First-principles data

Task: estimate the LDA result for P21/c Hf0.5Zr0.5O2 with 12.5% of the cations replaced by Y and 12.5% by Nb (stress-free, one quasi-random Hf12Zr12Y4Nb4O64 cell).
Answer: mean static permittivity (at fixed strain) 19.9, lowest principal static permittivity (at fixed strain) 16.0, middle principal static permittivity (at fixed strain) 20.8 and highest principal static permittivity (at fixed strain) 23.0

Q: What does LDA give for perovskite-type SrTiO3 in which calcium replaces 4 of the strontium atoms in 8 formula units (one quasi-random cell, (001) film at -3% biaxial strain, space group P42mc, pseudocubic axes a ≤ b, single domain at 0 K and fixed strain) (remark: the same calculation in r2SCAN+rVV10 missed its lab check; the perovskite cell's tilts and polarity may come from its cation order; for one orientation of the dopants; the cell is polar, so this may be a frozen ferroelectric's response; omits the quantum motion that keeps real SrTiO3 non-polar)?
A: The mean static permittivity is 42.5, the static permittivity normal to the film is 32.6, the static permittivity along a is 47.4, the static permittivity along b is 47.4 and the static permittivity along c is 32.6.

Q: What does r2SCAN give for P42/nmc-phase Hf0.5Zr0.5O2 whose cation sites are 6.25% Sb and whose O sites are 1.56% vacant, the vacancies compensating the dopant (stress-free, one quasi-random Hf15Zr15Sb2O63 cell) (remark: the same calculation in r2SCAN+rVV10 missed its lab check; the tetragonal cell is distorted, and is tetragonal only on average)?
A: The mean static permittivity (at fixed strain) is 37.7, the lowest principal static permittivity (at fixed strain) is 23.1, the middle principal static permittivity (at fixed strain) is 39.8 and the highest principal static permittivity (at fixed strain) is 50.4.

Q: What does r2SCAN give for P42/nmc-phase ZrO2 whose cation sites are 12.5% Gd and whose O sites are 3.12% vacant, the vacancies compensating the dopant (clamped to the polar phase's (111) plane at +2% biaxial strain, in its own lowest orientation, one quasi-random Zr28Gd4O62 cell) (remark: the same calculation in r2SCAN+rVV10 missed its lab check; the tetragonal cell is distorted, and is tetragonal only on average)?
A: The mean static permittivity (at fixed strain) is 34.1, the static permittivity normal to the film (at fixed strain, with its fourfold axis at about 55° to the film's normal) is 26.5, the lowest principal static permittivity (at fixed strain) is 24.1, the middle principal static permittivity (at fixed strain) is 32.7 and the highest principal static permittivity (at fixed strain) is 45.5.